Relaxed structures from a DFT study of Al on Ga's site near the interface of amorphous Al2O3 on amorphous InGaZnO4

They can include metastable forms and reference structures, such as a clean host or a free molecule. Learned potentials proposed many of the starting structures, and made any amorphous part.

A periodic cell (Al53Ga19In20O158Zn20), relaxed in r2SCAN:
270
Lattice="11 0 0 0 11 0 0 0 25.6374" pbc="T T T"
O 7.58 9.48 0.22
O 0.291 9.915 0.226
Ga 8.296 3.755 0.334
In 2.567 3.934 0.505
Zn 6.968 0.26 0.679
Zn 3.565 0.54 0.66
O 5.705 7.179 0.677
Ga 5.686 5.293 1.116
O 8.961 5.334 1.108
In 3.568 7.496 1.091
O 1.386 7.718 1.129
In 9.42 9.09 1.059
O 5.864 3.223 1.203
In 10.952 6.134 1.186
O 3.83 5.375 1.322
O 3.379 9.789 1.548
O 3.091 2.188 1.637
O 9.065 2.666 1.64
Zn 10.971 2.867 1.646
O 0.411 0.953 1.743
Zn 1.495 9.657 1.819
O 0.931 4.436 2.186
O 5.857 0.302 2.343
O 9.647 7.532 2.533
O 8.821 10.602 2.457
Ga 5.85 2.125 2.62
O 6.371 5.54 2.917
Zn 8.424 5.818 2.97
Ga 10.391 0.283 3.119
O 4.266 7.683 3.124
Ga 2.863 1.986 3.431
In 4.349 9.859 3.426
O 0.444 9.71 3.481
Zn 8.883 2.857 3.56
O 1.067 6.678 3.675
O 7.186 2.074 3.897
O 4.601 2.662 3.918
Ga 10.765 7.964 3.947
Zn 5 4.663 4.044
Ga 1.349 4.835 3.975
O 2.966 0.294 4.086
In 7.392 10.91 4.147
O 9.313 4.567 4.27
Zn 2.857 7.109 4.324
O 1.668 2.965 4.381
In 5.983 7.289 4.407
O 6.083 9.331 4.369
O 10.131 1.446 4.518
O 3.211 5.171 4.611
Zn 1.688 10.134 4.999
O 7.903 6.905 5.072
O 2.969 8.743 5.286
O 8.798 10.07 5.433
Ga 5.647 2.369 5.564
O 6.136 4.171 5.637
Zn 0.142 2.861 5.677
O 10.703 8.112 5.737
O 6.319 0.732 5.887
O 0.824 4.87 5.875
In 8.292 5.02 5.999
O 5.037 6.784 6.263
In 2.759 4.032 6.408
In 9.805 0.433 6.594
In 8.716 8.297 6.634
O 4.081 2.329 6.684
Zn 0.294 6.513 6.698
O 0.995 10.795 6.678
O 9.726 2.575 7.054
In 3.773 8.168 7.143
Zn 2.71 0.85 7.189
O 1.49 2.535 7.229
Zn 5.684 5.324 7.442
O 9.453 6.333 7.393
O 4.061 10.264 7.512
In 6.208 10.775 7.705
O 1.602 7.612 7.773
O 7.034 8.797 7.838
Ga 0.785 9.31 7.804
O 7.494 4.52 7.861
O 8.23 0.502 8.053
O 3.906 4.549 8.128
O 9.998 9.486 8.116
In 8.026 2.584 8.504
Ga 4.288 2.641 8.648
O 5.994 1.923 8.694
In 0.175 3.001 8.78
Zn 8.788 5.602 9.065
O 3.236 1.074 9.182
O 4.224 8.204 9.239
O 5.815 5.962 9.419
O 1.792 9.651 9.421
O 10.838 1.086 9.52
Ga 3.795 10.063 9.47
O 9.415 3.805 9.675
In 6.319 8.082 9.667
Zn 1.501 7.646 9.834
In 9.276 10.76 9.757
O 5.679 10.353 9.893
Ga 4.159 5.295 10.016
Zn 1.523 0.471 10.089
O 1.536 3.907 10.058
O 4.308 3.426 10.402
O 8.111 6.969 10.352
Zn 6.124 1.211 10.547
O 8.076 1.417 10.544
O 2.773 6.453 10.685
O 10.888 6.865 10.788
O 9.725 9.399 11.239
Ga 2.72 2.999 11.252
Zn 6.817 5.573 11.263
Al 9.382 7.643 11.391
In 0.971 5.252 11.64
O 2.073 1.364 11.672
In 9.102 2.776 11.673
O 3.448 9.439 11.679
O 4.98 5.793 11.838
Ga 4.098 7.497 11.778
O 5.904 8.315 11.942
O 5.233 1.178 12.221
O 8.042 4.535 12.255
Zn 5.181 10.241 12.325
O 10.847 3.472 12.379
O 2.598 4.174 12.649
O 10.19 0.636 12.866
O 8.633 7.969 13.036
Ga 0.945 1.251 13.078
Ga 10.088 9.675 13.118
Ga 2.402 9.198 13.274
Zn 4.217 4.83 13.39
O 3.252 7.453 13.396
O 0.595 8.469 13.369
Ga 5.958 2.049 13.618
O 7.839 2.189 13.631
O 0.316 5.653 13.616
Ga 6.888 8.332 13.62
O 5.882 3.869 13.902
O 1.704 10.806 13.922
Al 7.755 4.106 13.962
O 6.401 10.108 13.981
Al 0.022 3.984 14.143
O 0.865 2.431 14.415
Al 0.612 7.087 14.534
O 9.541 10.032 14.829
In 9.312 1.147 14.886
O 9.378 3.729 14.877
O 7.543 5.623 14.95
O 5.838 7.586 15.126
O 3.264 9.274 15.071
Al 3.675 7.526 15.223
O 5.323 1.435 15.285
O 4.151 5.724 15.254
O 1.991 6.789 15.572
Al 6.21 10.897 15.562
Al 5.871 5.713 15.713
O 10.29 7.271 15.666
Al 2.085 10.452 15.659
O 3.083 3.432 15.787
O 0.67 4.286 16.013
Al 2.453 5.093 16.023
Al 8.722 6.509 16.002
Al 1.429 2.542 16.11
O 7.769 0.42 16.205
Al 9.922 8.98 16.214
O 2.297 1.033 16.322
Al 4.615 2.758 16.349
O 0.628 9.641 16.349
O 8.232 8.223 16.358
O 10.543 1.901 16.576
O 5.784 4.101 16.645
Al 9.781 3.583 16.714
O 5.582 9.74 16.725
Al 6.551 8.201 16.862
O 8.934 5.172 17.172
O 3.968 7.672 17.244
O 8.07 2.848 17.304
O 6.635 6.364 17.328
Al 7.257 4.386 17.591
O 2.823 10.201 17.693
Al 7.869 1.179 17.788
O 2.499 5.258 17.798
Al 4.268 9.307 17.816
O 4.344 1.984 17.904
Al 2.684 1.098 18.14
O 1.571 2.624 18.054
Al 1.088 9.614 18.056
Al 2.766 6.901 18.321
O 10.187 9.116 18.413
O 10.337 3.551 18.512
O 6.477 0.523 18.649
Al 10.889 1.804 18.602
Al 1.163 4.34 18.638
O 1.405 7.978 18.57
O 9.317 0.818 18.742
O 6.72 8.498 18.666
O 0.899 0.222 18.805
O 0.121 5.78 18.87
Al 7.2 6.798 19.12
Al 9.457 5.082 19.206
Al 10.71 7.464 19.238
O 7.467 4.784 19.312
O 8.945 6.876 19.308
Al 5.144 1.54 19.462
O 4.565 9.356 19.623
Al 9.489 10.293 19.604
Al 6.389 9.967 19.778
O 3.371 0.932 19.872
O 3.474 6.741 19.932
O 1.881 4.265 20.336
O 5.958 6.409 20.347
O 0.455 1.929 20.423
O 6.014 2.823 20.45
O 8.012 10.141 20.478
Al 0.979 0.214 20.696
Al 4.849 7.778 20.739
Al 6.166 4.647 20.791
O 2.096 9.789 20.836
O 5.582 0.371 20.878
O 9.768 4.744 20.933
Al 3.783 10.511 20.93
O 0.115 7.513 20.971
O 10.463 10.349 21.036
Al 2.956 5.49 21.059
Al 1.293 3.015 21.466
O 6.202 8.794 21.452
O 4.381 4.583 21.635
Al 6.606 1.677 21.825
Al 0.05 5.819 21.797
Al 1.675 8.196 21.76
O 3.615 8.232 22.008
O 1.816 6.295 22.142
Al 7.599 9.623 22.122
O 8.278 2.355 22.253
O 7.198 4.87 22.306
Al 8.888 4.215 22.394
O 0.996 0.481 22.511
O 2.69 2.471 22.493
O 0.419 3.979 22.632
Al 10.612 10.245 22.848
O 3.876 10.945 22.75
Al 4.145 3.381 22.923
O 6.992 0.106 22.997
O 9.066 9.084 22.978
O 5.62 2.42 23.128
O 9.788 5.963 23.08
Al 2.468 0.861 23.293
O 0.775 8.869 23.263
O 5.028 6.432 23.613
Al 4.145 7.901 23.639
Al 6.582 5.755 23.727
Al 5.357 10.826 23.741
Al 9.273 7.475 23.771
Al 8.719 1.741 23.876
O 10.006 0.537 24.174
O 9.315 3.561 24.215
O 7.579 7.166 24.207
Al 0.103 3.939 24.335
O 5.36 9.119 24.253
O 4.059 3.473 24.693
O 2.825 8.03 24.764
O 2.152 0.544 24.954
Al 5.722 2.656 25.032
Al 1.045 8.391 25.006
O 6.687 4.598 25.11
O 5.212 0.816 25.222
O 7.515 1.958 25.185
O 0.994 5.15 25.224
O 10.269 7.669 25.228
Al 6.555 8.22 25.219
O 0.578 2.575 25.348
Al 0.447 0.742 25.502

A periodic cell (Al53Ga19In20O158Zn20), relaxed in r2SCAN:
270
Lattice="11 0 0 0 11 0 0 0 25.6374" pbc="T T T"
O 7.586 9.485 0.225
O 0.297 9.924 0.234
Ga 8.301 3.763 0.331
In 2.574 3.947 0.506
Zn 6.973 0.265 0.691
Zn 3.572 0.55 0.68
O 5.71 7.186 0.669
Ga 5.694 5.302 1.103
O 8.967 5.343 1.101
In 3.577 7.51 1.096
O 1.395 7.727 1.135
In 9.426 9.1 1.064
O 5.867 3.237 1.192
In 10.957 6.146 1.189
O 3.839 5.386 1.323
O 3.094 2.204 1.645
O 9.074 2.677 1.635
Zn 10.979 2.885 1.649
O 3.373 9.806 1.572
O 0.413 0.969 1.75
Zn 1.492 9.661 1.832
O 0.932 4.456 2.191
O 5.852 0.313 2.346
O 9.653 7.545 2.54
O 8.817 10.619 2.455
Ga 5.838 2.137 2.605
O 6.384 5.558 2.899
Zn 8.434 5.828 2.963
Ga 10.387 0.3 3.12
O 4.276 7.697 3.119
Ga 2.861 2.01 3.441
O 0.432 9.725 3.487
In 4.322 9.872 3.462
Zn 8.885 2.874 3.553
O 1.07 6.7 3.692
O 7.181 2.104 3.875
O 4.603 2.686 3.907
Zn 4.992 4.694 4.015
Ga 1.335 4.855 3.985
Ga 10.761 7.976 3.965
O 2.95 0.325 4.116
In 7.396 10.931 4.143
O 9.334 4.58 4.263
Zn 2.876 7.114 4.332
O 1.651 2.981 4.381
In 6.013 7.321 4.366
O 6.072 9.369 4.392
O 10.119 1.46 4.521
O 3.202 5.174 4.594
Zn 1.661 10.153 5.012
O 7.923 6.929 5.054
O 2.965 8.777 5.258
O 8.802 10.072 5.435
Ga 5.681 2.408 5.536
O 6.148 4.218 5.601
Zn 0.151 2.873 5.69
O 10.714 8.135 5.758
O 6.41 0.8 5.899
O 0.829 4.889 5.894
In 8.307 5.046 5.987
O 5.005 6.81 6.173
In 2.771 4.053 6.405
In 9.802 0.44 6.586
O 4.108 2.345 6.641
Zn 0.298 6.531 6.728
In 8.726 8.307 6.65
O 0.975 10.807 6.699
Zn 2.73 0.884 7.143
O 9.772 2.557 7.085
In 3.807 8.209 7.107
O 1.513 2.543 7.232
Zn 5.681 5.355 7.357
O 9.444 6.343 7.393
O 4.087 10.325 7.439
In 6.254 10.821 7.694
O 7.509 4.49 7.829
O 1.625 7.637 7.781
O 7.023 8.833 7.794
Ga 0.791 9.326 7.839
O 8.29 0.497 8.097
O 3.939 4.54 8.103
O 10.011 9.467 8.203
In 8.063 2.585 8.517
Ga 4.341 2.679 8.597
O 6.031 1.929 8.665
In 0.207 2.999 8.8
Zn 8.703 5.601 9.057
O 3.27 1.124 9.158
O 5.827 6.096 9.208
O 4.211 8.291 9.197
O 1.827 9.703 9.421
Ga 3.825 10.143 9.374
In 6.33 8.105 9.623
O 10.869 1.136 9.697
O 9.443 3.823 9.686
Zn 1.636 7.655 9.831
In 9.325 10.764 9.829
O 5.679 10.409 9.869
Ga 4.372 5.33 10.022
Zn 1.597 0.51 10.124
O 1.592 3.901 10.059
O 8.194 7.046 10.296
O 4.436 3.457 10.373
Zn 6.136 1.262 10.54
O 8.087 1.423 10.567
O 2.912 6.449 10.686
O 10.986 6.908 10.835
Ga 2.849 3.033 11.208
Al 9.447 7.667 11.435
O 9.772 9.434 11.422
In 1.063 5.26 11.629
O 2.218 1.398 11.704
In 9.161 2.779 11.666
O 3.422 9.443 11.714
O 5.198 5.868 11.811
Zn 7.154 5.998 11.776
Ga 4.157 7.525 11.767
O 5.89 8.412 11.889
O 5.229 1.21 12.214
Zn 5.167 10.285 12.276
O 10.973 3.391 12.385
O 8.167 4.497 12.353
O 2.712 4.215 12.601
O 10.174 0.853 12.824
Ga 0.916 1.528 12.946
O 8.323 7.5 12.897
Ga 10.548 9.963 13.104
Zn 4.306 4.914 13.345
Ga 2.411 9.139 13.254
O 3.356 7.421 13.409
O 0.651 8.37 13.355
Ga 5.929 2.059 13.635
O 0.36 5.604 13.596
Ga 6.835 8.341 13.615
O 7.799 2.165 13.704
O 1.361 10.747 13.786
O 5.887 3.878 13.919
Al 7.777 4.049 14.016
O 6.367 10.102 13.99
Al 0.054 3.975 14.175
O 0.976 2.48 14.439
Al 0.619 7.023 14.531
O 9.503 9.999 14.609
In 9.275 1.141 14.884
O 9.415 3.694 14.884
O 7.524 5.558 15.003
O 3.129 9.3 15.031
O 5.81 7.58 15.138
Al 3.679 7.528 15.237
O 5.333 1.431 15.311
O 4.149 5.707 15.28
O 1.993 6.771 15.572
O 10.238 7.237 15.58
Al 1.906 10.458 15.569
Al 6.207 10.889 15.574
Al 5.859 5.683 15.747
O 3.093 3.411 15.838
Al 2.48 5.077 16.038
Al 8.684 6.481 16.024
Al 9.849 8.962 15.991
Al 1.447 2.532 16.142
O 0.671 4.285 16.054
O 7.798 0.331 16.225
O 2.257 0.98 16.288
O 8.213 8.236 16.31
O 0.49 9.656 16.343
Al 4.618 2.736 16.386
O 10.547 1.873 16.555
Al 9.805 3.561 16.72
O 5.771 4.085 16.703
O 5.543 9.735 16.723
Al 6.533 8.206 16.865
O 8.944 5.144 17.184
O 3.954 7.676 17.227
O 8.075 2.806 17.273
O 6.661 6.373 17.325
Al 7.276 4.34 17.603
O 2.759 10.162 17.713
Al 7.88 1.142 17.796
O 2.51 5.248 17.811
Al 4.226 9.313 17.82
O 4.318 1.918 17.907
Al 2.653 1.031 18.143
O 1.571 2.595 18.057
Al 1.008 9.59 18.064
Al 2.76 6.896 18.32
O 10.338 3.526 18.518
O 1.388 7.948 18.534
Al 10.889 1.788 18.631
Al 1.171 4.326 18.642
O 10.216 9.108 18.565
O 6.474 0.509 18.65
O 6.74 8.499 18.66
O 0.887 0.217 18.816
O 9.317 0.814 18.767
O 0.124 5.758 18.896
Al 7.206 6.794 19.118
Al 9.462 5.061 19.223
O 7.473 4.751 19.316
O 8.945 6.847 19.313
Al 10.708 7.452 19.267
Al 5.124 1.509 19.473
O 4.565 9.34 19.619
Al 9.49 10.3 19.66
Al 6.389 9.955 19.783
O 3.35 0.896 19.887
O 3.473 6.743 19.932
O 1.896 4.252 20.336
O 5.957 6.394 20.328
O 0.464 1.927 20.439
O 6.001 2.803 20.448
O 8 10.154 20.503
Al 0.985 0.211 20.718
Al 4.853 7.765 20.739
Al 6.165 4.631 20.783
O 2.077 9.767 20.846
O 5.573 0.35 20.882
Al 3.771 10.476 20.947
O 9.773 4.723 20.95
O 0.117 7.491 20.997
Al 2.962 5.485 21.056
O 10.451 10.389 21.09
O 6.211 8.772 21.449
Al 1.31 3.01 21.476
O 4.39 4.581 21.63
Al 6.603 1.661 21.826
Al 0.062 5.799 21.817
Al 1.67 8.186 21.775
O 3.624 8.247 22.006
Al 7.596 9.615 22.138
O 1.835 6.291 22.151
O 8.272 2.348 22.256
O 7.195 4.868 22.3
Al 8.877 4.205 22.398
O 1.015 0.483 22.534
O 2.707 2.469 22.498
O 0.452 3.989 22.64
O 3.877 10.936 22.764
Al 4.155 3.385 22.924
Al 10.618 10.255 22.879
O 6.987 0.102 23.005
O 9.067 9.085 22.995
O 5.623 2.415 23.13
O 9.796 5.955 23.096
Al 2.484 0.868 23.311
O 0.776 8.868 23.277
O 5.03 6.435 23.6
Al 4.152 7.907 23.639
Al 6.585 5.761 23.718
Al 9.283 7.473 23.777
Al 5.357 10.828 23.753
Al 8.722 1.741 23.88
O 10.011 0.544 24.189
O 9.322 3.557 24.208
O 7.584 7.168 24.203
Al 0.108 3.95 24.337
O 5.37 9.12 24.254
O 4.067 3.483 24.693
O 2.835 8.042 24.769
O 2.163 0.556 24.973
Al 5.726 2.658 25.03
Al 1.054 8.398 25.017
O 6.697 4.606 25.101
O 5.213 0.821 25.231
O 7.518 1.962 25.187
O 1 5.162 25.227
O 10.274 7.675 25.238
Al 6.566 8.225 25.218
O 0.586 2.588 25.352
Al 0.457 0.755 25.514

A periodic cell (Al53Ga19In20O158Zn20), relaxed in r2SCAN:
270
Lattice="11 0 0 0 11 0 0 0 25.6374" pbc="T T T"
Ga 8.336 3.7 0.247
O 7.582 9.436 0.221
O 0.303 9.869 0.235
In 2.598 3.924 0.482
Zn 6.943 0.207 0.671
Zn 3.562 0.515 0.71
O 5.737 7.129 0.674
O 8.992 5.294 0.995
In 9.422 9.032 1.043
Ga 5.712 5.248 1.088
In 3.604 7.473 1.108
O 1.404 7.671 1.133
O 5.839 3.193 1.185
In 10.973 6.098 1.155
O 3.861 5.34 1.352
O 9.142 2.622 1.528
O 3.037 2.189 1.646
Zn 0.047 2.844 1.604
O 3.372 9.757 1.597
O 0.435 0.918 1.719
Zn 1.491 9.59 1.843
O 0.933 4.437 2.197
O 5.83 0.254 2.347
O 8.815 10.538 2.447
O 9.613 7.472 2.55
Ga 5.842 2.085 2.594
Zn 8.456 5.726 2.826
O 6.421 5.507 2.908
Ga 10.398 0.228 3.054
O 4.33 7.634 3.122
Ga 2.793 2.021 3.445
Zn 8.94 2.782 3.423
O 0.408 9.658 3.497
In 4.3 9.827 3.496
O 1.084 6.711 3.69
O 7.239 2.038 3.788
O 4.575 2.632 3.871
Zn 4.936 4.651 3.955
Ga 1.325 4.877 3.983
Ga 10.724 7.914 3.98
O 2.898 0.331 4.086
O 9.339 4.525 4.132
In 7.383 10.883 4.107
Zn 2.898 7.109 4.321
O 10.167 1.418 4.423
O 1.618 3.014 4.447
In 6.079 7.254 4.369
O 6.083 9.308 4.412
O 3.183 5.168 4.59
Zn 1.62 10.193 5.014
O 2.981 8.845 5.133
O 7.872 6.74 5.328
O 8.735 10.049 5.506
Ga 5.502 2.329 5.551
O 6.051 4.107 5.557
Zn 0.038 3.056 5.715
In 8.116 4.635 5.781
O 10.58 8.03 5.77
O 6.401 0.803 5.861
O 0.788 4.992 5.927
O 4.984 6.83 6.149
In 9.716 0.61 6.401
In 2.701 4.088 6.429
O 3.95 2.315 6.609
O 9.332 2.771 6.651
In 8.671 8.232 6.688
O 0.841 10.835 6.691
Zn 0.291 6.587 6.897
In 3.869 8.342 6.981
Zn 2.575 0.976 7.181
O 1.289 2.63 7.272
O 4.109 10.44 7.336
Zn 5.635 5.466 7.409
O 1.757 7.808 7.634
O 7.467 4.602 7.747
In 6.342 10.86 7.678
O 7.051 8.871 7.871
Ga 0.835 9.421 7.917
O 3.978 4.531 8.015
O 8.438 0.528 8.084
O 9.725 6.804 8.105
In 8.058 2.632 8.449
O 6.048 1.97 8.577
Ga 4.355 2.763 8.582
O 10.149 9.276 8.626
In 0.295 3.155 9.034
O 3.272 1.247 9.132
Zn 8.489 5.582 9.066
O 4.202 8.385 9.1
Ga 3.873 10.282 9.232
O 5.904 6.143 9.286
O 1.962 9.859 9.377
O 10.935 1.199 9.62
O 9.4 3.831 9.585
Zn 2.211 7.712 9.637
In 6.317 8.178 9.718
Al 9.94 7.837 9.809
O 5.68 10.493 9.81
In 9.361 10.921 9.945
O 1.817 4.019 10.046
Zn 1.632 0.568 10.2
O 8.288 7.141 10.274
O 4.567 3.462 10.406
Ga 4.691 5.335 10.382
O 0.441 7.049 10.387
Zn 6.1 1.341 10.538
O 8.049 1.512 10.54
O 3.198 6.482 10.773
O 9.739 9.259 11.143
Ga 2.927 3.071 11.268
In 1.258 5.475 11.584
In 9.149 2.827 11.707
O 2.203 1.47 11.754
O 3.372 9.416 11.849
O 5.447 5.988 12.033
Zn 7.568 6.304 11.966
Ga 4.229 7.572 11.983
O 5.89 8.553 11.952
O 10.935 3.749 12.081
O 5.221 1.274 12.234
O 8.114 4.534 12.372
Zn 5.004 10.38 12.391
O 2.86 4.33 12.562
O 10.153 1.143 12.764
Ga 9.798 8.895 12.944
Ga 0.969 1.309 13.099
O 8.293 7.742 13.209
Ga 2.277 9.148 13.336
O 0.556 8.28 13.396
Zn 4.384 4.961 13.457
O 3.268 7.378 13.51
O 0.597 5.612 13.628
Ga 5.941 2.063 13.693
O 7.802 2.206 13.761
Al 10.992 4.006 13.841
Ga 6.702 8.465 13.764
O 1.513 10.781 13.943
O 5.887 3.864 14.011
Al 7.762 4.091 14.046
O 6.248 10.22 14.06
O 1.022 2.663 14.311
O 9.485 9.917 14.451
Al 0.659 6.985 14.632
In 9.304 1.037 14.758
O 9.483 3.889 14.799
O 7.47 5.6 15.029
O 3.095 9.247 15.111
O 5.746 7.641 15.216
Al 3.656 7.53 15.328
O 5.339 1.474 15.381
O 4.15 5.722 15.36
O 10.207 7.23 15.572
O 1.982 6.774 15.731
Al 1.936 10.448 15.688
Al 6.19 10.944 15.67
O 3.08 3.419 15.844
Al 5.848 5.713 15.843
Al 9.82 8.98 15.921
Al 1.394 2.549 16.085
Al 2.487 5.07 16.113
Al 8.651 6.492 16.05
O 7.851 0.269 16.21
O 2.24 1.026 16.3
O 8.203 8.267 16.329
O 10.531 1.882 16.357
Al 4.602 2.775 16.422
O 0.706 4.275 16.379
O 0.417 9.686 16.374
Al 9.855 3.579 16.644
O 5.758 4.115 16.783
O 5.529 9.773 16.798
Al 6.533 8.249 16.927
O 8.083 2.777 17.184
O 8.925 5.129 17.181
O 3.969 7.686 17.288
O 6.67 6.426 17.357
Al 7.305 4.279 17.615
O 2.703 10.166 17.67
Al 7.929 1.131 17.76
Al 4.181 9.332 17.844
O 4.298 1.929 17.927
O 2.605 5.233 17.878
O 1.527 2.541 18.105
Al 0.941 9.574 18.095
Al 2.627 1.053 18.15
Al 2.76 6.896 18.347
O 10.278 3.473 18.51
Al 1.136 4.325 18.487
O 6.506 0.536 18.64
O 1.383 7.943 18.554
O 10.204 9.081 18.639
Al 10.901 1.796 18.745
O 6.777 8.518 18.709
O 9.343 0.806 18.762
O 0.104 5.742 18.85
O 0.869 0.19 18.871
Al 7.214 6.793 19.134
Al 9.464 5.025 19.216
O 7.471 4.714 19.32
O 8.944 6.811 19.348
Al 10.7 7.421 19.284
Al 5.127 1.503 19.463
O 4.563 9.343 19.627
Al 9.489 10.3 19.686
Al 6.398 9.97 19.789
O 3.352 0.869 19.885
O 3.472 6.761 19.96
O 1.864 4.255 20.292
O 5.963 6.382 20.336
O 5.991 2.789 20.449
O 0.447 1.889 20.513
O 7.997 10.188 20.532
Al 4.859 7.757 20.748
Al 0.983 0.169 20.759
Al 6.164 4.612 20.767
O 5.581 0.341 20.877
O 9.789 4.678 20.944
O 2.083 9.733 20.863
Al 2.954 5.456 21.023
O 0.133 7.437 21.008
Al 3.77 10.459 20.952
O 10.444 10.361 21.123
Al 1.34 3.018 21.445
O 6.216 8.765 21.462
O 4.385 4.56 21.614
Al 6.598 1.641 21.808
Al 0.088 5.746 21.816
Al 1.689 8.139 21.777
O 3.64 8.234 22.025
Al 7.606 9.594 22.147
O 8.268 2.302 22.229
O 1.863 6.258 22.16
O 7.199 4.828 22.289
Al 8.877 4.153 22.372
O 2.713 2.433 22.482
O 1.027 0.413 22.576
O 0.494 3.977 22.629
O 3.893 10.917 22.765
Al 4.158 3.358 22.901
Al 10.624 10.196 22.897
O 7.004 0.08 23.029
O 9.068 9.035 23.003
O 5.622 2.383 23.123
O 9.812 5.9 23.097
Al 2.496 0.84 23.319
O 0.781 8.805 23.284
O 5.044 6.401 23.621
Al 4.16 7.87 23.646
Al 6.595 5.716 23.707
Al 8.696 1.655 23.845
Al 9.295 7.418 23.766
Al 5.363 10.794 23.757
O 9.999 0.481 24.194
O 9.338 3.488 24.162
O 7.597 7.116 24.2
Al 0.122 3.9 24.311
O 5.375 9.086 24.266
O 4.072 3.458 24.675
O 2.854 7.999 24.788
O 2.183 0.502 24.981
Al 5.726 2.624 25.016
Al 1.071 8.351 25.017
O 6.702 4.55 25.086
O 5.205 0.787 25.239
O 7.51 1.922 25.167
O 1.017 5.106 25.216
O 10.282 7.623 25.236
Al 6.572 8.171 25.206
O 0.608 2.533 25.311
Al 0.465 0.701 25.487
